Simulation summary

r²SCAN predicts that tetragonal CuGa<sub>2</sub>Se<sub>4</sub> (space group No. 121) has a G of 20.7 GPa, a modulus of elasticity in tension of 53.8 GPa, a Poisson's ratio of 0.30, a ρ<sub>calc</sub> of 5.27 g/cm^3, a hydrostatic bulk modulus of 43.9 GPa and a universal anisotropy index A^U of 1.1.

r²SCAN predicts that orthorhombic LaPdIn<sub>4</sub> (space group No. 63) has a CIELAB lightness L* of 83, a CIE a* of 1, a yellowness (b*) of 4 and a CIE 1976 a,b chroma of 4.

r²SCAN predicts that trigonal barium antimonate (BaSb<sub>2</sub>O<sub>6</sub>) (space group No. 162) has a hole effective mass m<sub>h</sub>* in the (001) plane of 5.1 m_e and a hole effective mass along [001] of 3.2 m_e.

r²SCAN predicts that orthorhombic SrCaMg<sub>6</sub> (space group No. 38) has a ⟨V<sub>Bader</sub>⟩(Sr) of 22.8 Å³, a ⟨V<sub>Bader</sub>⟩(Ca) of 17.7 Å³ and a ⟨V<sub>Bader</sub>⟩(Mg) of 31.2 Å³.

r²SCAN predicts that tetragonal Ca<sub>2</sub>Rh<sub>5</sub>InGa<sub>2</sub> (space group No. 127) has a Bader partial charge averaged over Ca sites of 1.36 e, a Bader partial charge averaged over Rh sites of -0.78 e, a Bader partial charge averaged over In sites of 0.52 e and a Bader partial charge averaged over Ga sites of 0.32 e.

r2SCAN+SOC predicts that Cs2AcScTe4 (space group P2/m) has a valence-band spin-splitting energy of 0.00 meV, a coefficient α of the SOC-induced valence-band spin splitting of 0.00 eV Å, a spin splitting of the conduction band of 0.00 meV and a linear spin-splitting coefficient of the conduction band of 0.00 eV Å.

r2SCAN+rVV10 predicts that tetragonal Cd<sub>2</sub>PAt (space group No. 122) has an electron DOS mass m<sub>de</sub> of 0.10 m_e, a CB effective density of states at 300 K of 8.3e+17 per cm³, an energy separation between the two lowest conduction bands of 1.27 eV, a valence-band hole effective mass of 0.64 m_e, a valence-band density-of-states effective mass of 1.4 m_e and a hole effective density of states (Nv) at 300 K of 4.3e+19 per cm³.

HSE06 predicts that orthorhombic Sc<sub>3</sub>GaO<sub>6</sub> (space group No. 36) has a calculated E<sub>g</sub> of 5.84 eV.

r2SCAN+rVV10 predicts that monoclinic YZnInTe<sub>3</sub> (space group No. 11) has an occupation n_5s per Te atom of 1.8, an occupied Te 5s band center relative to the valence band maximum of -11.22 eV, an occupation n_5p per Te atom of 4.7 and an occupied Te 5p band center relative to the valence band maximum of -2.62 eV.

r²SCAN gives monoclinic SrPb(CN<sub>2</sub>)Cl<sub>2</sub> (space group No. 8) a distance to the convex hull of 6 meV per atom, an E<sub>coh</sub> per atom of 4.71 eV/atom, a ρ<sub>calc</sub> of 4.50 g/cm^3 and a formation energy per atom including spin-orbit coupling of -1.177 eV/atom.

r²SCAN predicts that monoclinic Ni<sub>6</sub>GaAl<sub>3</sub> (space group No. 11) has a Bader partial charge averaged over Ni sites of -1.01 e, a Bader partial charge averaged over Ga sites of 0.31 e and a Bader partial charge averaged over Al sites of 1.93 e.

r²SCAN predicts that monoclinic ScHf<sub>6</sub>N (space group No. 15) has a formation energy from the elements of -0.52 eV/atom.

r2SCAN+rVV10 shifted to the HSE06 gap gives C13H9BrO (space group P-1) an energy at which direct absorption first reaches 1 per micrometre of 4.01 eV, a calculated onset energy in excess of the band gap E<sub>g</sub> of 0.03 eV, an energy at which direct absorption first reaches 10 per micrometre of 4.09 eV, a direct optical absorption coefficient α at λ = 589 nm of 0.00 per μm and a η<sub>max</sub> of an ideal 0.5 μm thick solar cell (direct transitions only) of 0.0 %.

r2SCAN+rVV10 gives orthorhombic TlGaOS (space group No. 29) a shortest Ga–O distance of 1.88 angstrom, a shortest Ga–S distance of 2.18 angstrom and a shortest Tl–S distance of 2.90 angstrom.

HSE06 gives Cs2NbCl2F4 (space group C2/m) a calculated minimum direct energy gap of 2.22 eV.

r2SCAN+SOC gives MnFe3 (space group I4/mmm) a spin magnetization μ₀M of 1.83 T.

r²SCAN gives monoclinic Mg<sub>2</sub>PdAu<sub>6</sub> (space group No. 12) a reflectance at 450 nm of 51 %, a reflectance at 550 nm of 65 %, a reflectance at 633 nm of 73 % and a reflectance at 650 nm of 74 %.

r2SCAN+rVV10 gives monoclinic NaHg<sub>2</sub>F<sub>8</sub> (space group No. 12) a V<sub>zz</sub> at the Na nucleus of 1.09 ×10²¹ V/m², an electric field gradient asymmetry η at the sodium nucleus of 0.25, a magnitude of C<sub>Q</sub>(Na) of 2.74 MHz and a position of the highest-frequency peak in the sodium NQR spectrum of 1.38 MHz.

r²SCAN predicts that tetragonal Zn<sub>3</sub>WN<sub>4</sub> (space group No. 121) has an occupation n_3d per Zn atom of 9.9, an occupied Zn 3d band center relative to the valence band maximum of -5.50 eV, an occupation n_5d per W atom of 3.6, an occupied W 5d band center relative to the valence band maximum of -3.86 eV, an occupation n_2p per N atom of 4.5 and an occupied N 2p band center relative to the valence band maximum of -2.91 eV.

r²SCAN gives monoclinic Eu<sub>5</sub>Pd<sub>2</sub> (space group No. 15) a volume per atom of 31.7 Å³/atom.

r2SCAN+rVV10 gives orthorhombic C<sub>2</sub>H<sub>6</sub>Br<sub>3</sub>InSe (space group No. 62) a V<sub>zz</sub> at the In nucleus of 2.71 ×10²¹ V/m², an electric field gradient asymmetry η at the indium nucleus of 0.19, a magnitude of C<sub>Q</sub>(In) of 50.7 MHz, a position of the highest-frequency peak in the indium NQR spectrum of 8.42 MHz, a V<sub>zz</sub> at the C nucleus of 3.54 ×10²¹ V/m² and an electric field gradient asymmetry η at the carbon nucleus of 0.04.

r2SCAN+rVV10 gives orthorhombic Pb<sub>3</sub>SnTe<sub>4</sub> (space group No. 31) an occupation n_5s per Te atom of 1.8, an occupied Te 5s band center relative to the valence band maximum of -10.91 eV, an occupation n_5p per Te atom of 4.4 and an occupied Te 5p band center relative to the valence band maximum of -2.26 eV.

HSE06 gives monoclinic NaLiRhF<sub>5</sub> (space group No. 15) a calculated minimum direct energy gap of 3.71 eV and a calculated E<sub>gap</sub> with SO coupling of 3.66 eV.

r²SCAN predicts that monoclinic Ba<sub>2</sub>Pd<sub>6</sub>AgSi (space group No. 12) has a stiffness matrix element C<sub>46</sub> of -6.7 GPa.